Simulation summary

[HSE06+D3(BJ)] an S vacancy with added Cl near the interface of amorphous Al2O3 on monolayer MoS2, 1.5 Å into the monolayer MoS2 from interface 1 (remark: one site in one model; one charge is only metastable; a broken-symmetry spin state; this method missed its lab check): (-1/-2) charge transition level above the VBM of monolayer MoS2 = 2.46 eV
[harmonic transition-state theory on RPBE//rev-vdW-DF2] dissociation step *CCHCHCC → *CHCHC + *C2 on the (0001) facet of Ti5Si3 terminated by both Si and Ti (remark: the program warned about an electronic state): log10(k_1/s⁻¹), forward step, T = 200 °C = 2.6, log10(k_1/s⁻¹), forward step, T = 300 °C = 4.4, log10(k_1/s⁻¹), forward step, T = 400 °C = 5.7
[HSE] β-Si3N4, carbon–vacancy defect pair (C_{N}–V_{N}), on the N site with 3 Si neighbours at a mean 1.73 Å and the N site with 3 Si neighbours at a mean 1.74 Å, net spin 0 μB at charge +2 and 1 μB at charge +1, in a metastable form at charge +1 (remark: one charge is never the lowest (negative U); such barriers missed their lab check, and real ones can be far lower): E_b (Marcus), electron capture, q = +2 = 0.78 eV, E_b,p (classical, CC diagram, q = +1 before capture) = 0.01 eV, non-radiative hole-capture barrier by Marcus theory, starting from charge state +1 = 0.02 eV
[r2SCAN+rVV10] polar orthorhombic (Pca21) Hf0.75Zr0.25O2 with La on 6.25% of the cation sites and compensating vacancies on 1.56% of the O sites, stress-free, one quasi-random Hf23Zr7La2O63 cell, uniform polarization reversal through the tetragonal structure (remark: not checked against measurements; the tetragonal structure is distorted): polarisation switching barrier = 57.8 meV per formula unit, energy of the switched state referenced to the as-built state, dopants staying on the same sites = 46.3 meV per formula unit, half of the polarisation reversal 2P_s along the c-axis = 47.5 μC cm⁻²
[r2SCAN+rVV10] antipolar orthorhombic (Pbca) ZrO2 with Y on 12.5% of the cation sites and compensating vacancies on 3.12% of the O sites, clamped to the polar phase's (001) plane at +2% biaxial strain, in its own lowest orientation, one quasi-random Zr28Y4O62 cell (remark: not checked against measurements; a more distorted form of the stress-free polar phase is lower): energy above the polar Pca2_1 film = -30.4 meV per formula unit
[r2SCAN+rVV10] single silicon atom on a pristine suspended single-layer 1H-WSe2 membrane (remark: not checked against measurements): further energy gain over its best ordinary site (at a site where it displaces an atom of the sheet, at coarser settings) = 1.41 eV
[HSE] monoclinic HfO2, carbon–zirconium defect pair (C_{O}–Zr_{Hf}), charge -1, spin 1/2, on the O site with 4 Hf at a mean 2.20 Å, about C1 symmetry, nucleus: Hf with 6 O at 2.04 to 2.27 Å and 1 C at 2.27 Å, 2.27 Å from the atom with the most spin (remark: this charge is never the stable one; the isotropic part lacks core polarization): ¹⁷⁷Hf principal hyperfine coupling constant (smallest in magnitude) = 106 MHz, hafnium-177 hyperfine interaction tensor eigenvalue with the middle absolute value = 108 MHz, ¹⁷⁷Hf HFC principal value A_ii (greatest in magnitude) = 158 MHz
[optB88-vdW//rev-vdW-DF2] OH on Rh(211) in the presence of preadsorbed acac (1.7 ligands/nm²), 1.78 nm² cell, acac: acetylacetonate (remark: the same calculation in rev-vdW-DF2 missed its lab check on clean surfaces): formation energy referenced to gas-phase H2O and H2 = -0.60 eV
[r2SCAN+rVV10] Al dopant at the coincidence-site-lattice interface between Rh(111) and two stacked graphene sheets, one solute atom per 0.81 nm², matched at 13:16 surface cells, rotated by 13.9°, graphene strained by -1.6% and -1.6% (remark: not checked against measurements; an idealized interface, with no sites tried inside the graphene; the host has moments that may be an artifact): free-surface segregation energy of a substitutional solute in rhodium, segregated to the Rh fracture surface (negative if bound) = -0.31 eV
[HSE06 on r2SCAN geometries] amorphous oxide with a metal composition of In:Ga:Zn = 5:1:6, O atom (bonded to 3 In and 1 Zn at 2.03 to 2.21 Å), defect-free, quenched sample 5 (remark: such values missed their lab check; a learned potential made the glass): ¹⁷O quadrupolar coupling constant C_Q = -2.42 MHz
[HSE06 on r2SCAN+rVV10 geometries] Sc/Mo co-doped tetragonal ZrO2 (P42/nmc) with 6.25% Sc and 3.12% Mo on the cation sites, stress-free, one quasi-random Zr29Sc2MoO64 cell (remark: the same calculation in r2SCAN+rVV10 missed its lab check): energy referenced to the polar Pca21 structure = 16.4 meV per formula unit
[HISS + one-dimensional multiphonon theory with HSE06 coupling] cubic BAs, boron-site titanium, net spin 0 μB at charge +1 and 1 μB at charge 0, in a metastable form at charge +1 (remark: other routes probably dominate; such values missed their lab check badly, and real capture can be far faster): direct non-radiative multiphonon capture cross-section for holes at room temperature, defect initially in charge state 0 = 1.6e-22 cm²
[r²SCAN] In-Ga-O in the amorphous phase (In:Ga at. ratio 1:5), Ga atom (with a share of the trapped electrons; neighbours O at 1.92, 1.92 and 1.97 Å; nearest metal Ga at 2.50 Å; 1.87 Å from the defect) at an O vacancy (charge 0; the missing O was bonded to 4 Ga; nearest metals Ga at 1.9 Å, Ga at 1.9 Å, Ga at 2.4 Å, Ga at 2.8 Å and Ga at 3.1 Å) (remark: a learned potential made the glass; includes a lasting rearrangement of the glass): excess s-electron population in the atomic sphere over that of the same atom in the absence of the defect = 0.18
[rev-vdW-DF2] hydroxylated (0001) surface of α-Al2O3 at a bridging OH coverage of 15.3 nm⁻², band of the antisymmetric Al-O stretch of OH bonded to two Al (one mode per cell) at the reacting site after the step Ru(chd)(CO)3 → Ru(chd)(CO)2* + CO (chd = 1,3-cyclohexadiene), 1.4 nm² cell (remark: not checked against measurements; the product may have lower forms; less sure, as it couples to atoms that were held): IR intensity per cell with the field normal to the surface = 12 km/mol
[r²SCAN] BeTe (F-43m, cubic), (100) surface, 19.8 Å slab, relaxed in the 1×1 cell, cut between atomic planes 1.42 Å apart, with Be outermost on one side and Te on the other (remark: the clean faces are a reconstruction, which may need heat to form; may depend on the slab's thickness; on a k-mesh that may miss the band edges): theoretical electronic gap of the slab including its surface bands = 0.00 eV
[r²SCAN] amorphous Ga-Zn oxide (Ga:Zn = 1:1), O atom (bonded to 2 Ga and 2 Zn at 1.85 to 2.18 Å), defect-free, quenched sample 6 (remark: such values missed their lab check; a learned potential made the glass): ¹⁷O quadrupolar coupling constant C_Q = 2.30 MHz, asymmetry η_Q of the quadrupole coupling tensor = 0.27
[r2SCAN on HSE06 geometries] hexagonal La2O3 (P-3m1, trigonal), silicon–hydrogen defect pair (Si_{La}–H_{i}), charge +1, spin 1/2, about C1 symmetry (remark: this charge is never the stable one; probably depends on the cell's size): total hydrogen spin population = 0.00 electrons, total lanthanum spin population = 0.57 electrons, total oxygen spin population = 0.42 electrons, total silicon spin population = 0.00 electrons
[RPBE//rev-vdW-DF2] loss of one Cl atom from adsorbed Hf(NH)Cl3 to the Hf/N-terminated HfN(100) surface, leaving Hf(NH)Cl2* and Cl*: forward activation barrier from the adsorbed reactant = 0.84 eV
[RPBE] Si-site P at the commensurate tetragonal WSi2(110)/TiN(111) heterointerface, N-terminated on the TiN side, one solute atom per 0.71 nm², matched at 4:9 surface cells, rotated by 0.2°, TiN strained by 1.2% and 0.4% (remark: the same calculation in r2SCAN missed its lab check; an idealized interface, with no sites tried inside the TiN; the fracture surfaces are metastable): Rice-Wang embrittlement energy per solute atom, signed negative for embrittlers and positive for cohesion enhancers, solute ending up on the WSi2 fracture surface = -1.04 eV
[r²SCAN] amorphous In-Ga-Zn oxide (In:Ga:Zn = 1:1:2), O atom (bonded to 1 In and 3 Zn; to 2 In and 2 Zn without the defect; 3.91 Å from the defect) at an O vacancy holding one H (charge -1; as H on metal; the missing O was bonded to 1 In and 3 Zn; nearest metals Zn at 1.7 Å, In at 1.8 Å, Zn at 2.2 Å, Zn at 2.5 Å and Zn at 3.5 Å) (remark: such values missed their lab check; a learned potential made the glass; it may ionize in a larger cell; metals trap two of the electrons, and in HSE06 such forms are almost never as stable as charge +1): ¹⁷O quadrupolar coupling constant C_Q = -2.29 MHz, asymmetry η_Q of the quadrupole coupling tensor = 0.24
[r2SCAN+rVV10//rev-vdW-DF2] the reaction chd* → cyclo[CH2CHCHCHCHCH]* + H* on Mo(110) precovered with 10.7 F per nm², 1.12 nm² cell, chd: 1,3-cyclohexadiene (remark: the same calculation in rev-vdW-DF2 missed its lab check on clean surfaces' barriers; the layer rearranges into a higher form than its reference, and a lower one may exist; the layer has a lower arrangement that the search missed): forward activation barrier from the adsorbed reactant = 0.24 eV
[HSE06 on r2SCAN geometries] GaSb (F-43m, cubic), O interstitial at the Sb-core 30° Shockley partial dislocation, Burgers vector 1/6⟨112⟩, line along ⟨110⟩, glide plane (111), core structure: glide set, with its core atoms paired along the line, one defect per 17.3 Å of line (remark: not checked against measurements; an electronic state is unsure): most stable charge state at the dislocation core with the Fermi level at mid-gap = 0.00 e, stable q (bulk site, E_F − E_V = E_g/2) = 0.00 e, charge transition level ε(0/-2) at the dislocation core, relative to the bulk VBM = 0.55 eV
[r²SCAN] Ge (Fd-3m), ordered alloy with Si on 1 of 16 Ge sites, neutral Ge15Si cell of symmetry R3m, in tension along [111], other stresses relaxed: deformation energy ΔE at 1% strain in tension = 1.1 meV atom⁻¹, deformation energy ΔE at 2.5% strain in tension = 6.8 meV atom⁻¹, deformation energy ΔE at 5% strain in tension = 26.0 meV atom⁻¹, deformation energy ΔE at 7.5% strain in tension = 55.4 meV atom⁻¹, deformation energy ΔE at 10% strain in tension = 93.1 meV atom⁻¹, deformation energy ΔE at 12.5% strain in tension = 137.7 meV atom⁻¹
[harmonic transition-state theory on optB88-vdW//rev-vdW-DF2] reaction Ir(CH2CHCHCH2)(Cp)* + O* → Ir(cyclo[CCHCHCHCH])(CH2CHCHCH2)* + OH* on Ir(100) (remark: the same calculation in rev-vdW-DF2 missed its lab check on barriers): log10 of the forward reaction rate per site in s⁻¹ at unit coverages and 200 °C = 11.8, log10 of the forward reaction rate per site in s⁻¹ at unit coverages and 300 °C = 11.9, log10 of the forward reaction rate per site in s⁻¹ at unit coverages and 400 °C = 11.9
[r²SCAN] monoclinic HfO2(001) between Ti3AlC(001) electrodes, added Cl atom (bonded to 1 Ti at 2.43 Å and 3 Hf at 2.43 to 2.95 Å; 2.2 Å into the monoclinic HfO2(001) from the electrode's outer plane) at Cl on O's site (2.2 Å into the monoclinic HfO2(001) from the electrode's outer plane) in a stack (remark: one small model of the interface; the stack's own moments are left out): q_Bader(Cl) in the ground state = -0.95 e, electron gain on the core-hole atom in bands within about 1 eV of the Fermi level = 0.02
[HSE06 ΔSCF on r2SCAN geometries] amorphous In-Ga-Zn oxide (In:Ga:Zn = 2:1:1), In atom (with a share of the trapped electrons; neighbours O at 2.12, 2.15, 2.18 and 2.29 Å; nearest metal Ga at 2.66 Å; 1.68 Å from the defect) at an O vacancy with one H 3.4 Å away (charge -1; as H on metal; the missing O was bonded to 3 In and 1 Zn; the metals nearest to the vacant site are Ga at 1.6 Å, In at 1.7 Å, In at 2.4 Å, Zn at 3.0 Å and In at 3.6 Å) (remark: not checked against measurements; a learned potential made the glass; metals trap two of the electrons, and in HSE06 such forms are almost never as stable as charge +1; without the cell's charged background, about 0.2 eV higher per unit of positive charge): In 3d core-level binding energy shift relative to the In average in the defect-free film = -0.56 eV
[B2GP-PLYP-D3(BJ)//ωB97X-D3(BJ)] gaseous SbH(NEtMe)2, name: bis(ethylmethylamido)hydridoantimony (remark: not checked against measurements): VIE = 7.46 eV, adiabatic IE = 7.09 eV
[PBE0-D4//rev-vdW-DF2] sublimation Al2(C6H14NO)2(Me)4(s) → Al2(C6H14NO)2(Me)4(g) (C6H14NO has SMILES CC(C)N([O-])C(C)C), molecular crystal, space group P-1, 1 formula unit per primitive cell (remark: the same calculation in rev-vdW-DF2 missed its lab check on differences between like compounds): energy of sublimation in the static-lattice approximation = 104.9 kJ mol⁻¹, enthalpy of sublimation at 298 K = 102.3 kJ mol⁻¹, D4 dispersion contribution to the static sublimation energy = 122.4 kJ mol⁻¹
[r2SCAN on HSE06 geometries] 4H-SiC, gold interstitial, 4H polytype, charge +2, spin 1/2, about Cs symmetry, nucleus: C with 4 Si at 1.86 to 1.89 Å, 2.85 Å from the atom with the most spin, mean of 2 alike: Voronoi spin population of the atom = 0.046 electrons
[ωB97M(2) with measured sublimation enthalpies and rev-vdW-DF2's formation energy of the solid] reaction 1/2 [RuF5]2(g) + 7/4 Si2H6(g) → RuSi(s) + 5/2 SiH2F2(g) + 11/4 H2(g) (remark: the same calculation in ωB97M-V missed its lab check): Δ_rH(298 K) = -12.58 eV
[r2SCAN+rVV10] Si(110) slab with H atoms on the remaining surface sites, band of the bend of GeH bonded to Ge and two Si (2 modes per cell) at the reacting site before the step CH3* + H* → CH4(g) (at two bonded surface atoms (Ge-CH3 and Ge-H)), 1.3 nm² cell: mean harmonic wavenumber weighted by IR intensity = 579 1/cm, harmonic freq. (deuterated, H → D) = 414 1/cm
[r²SCAN] polar orthorhombic (Pca21) HfO2 with Y on 6.25% of the cation sites and compensating vacancies on 1.56% of the O sites, (111) film at -2% biaxial strain, one quasi-random Hf30Y2O63 cell, lowest unconstrained path found for polarization reversal in 32 formula units (remark: not checked against measurements): polarisation switching barrier = 36.5 meV per formula unit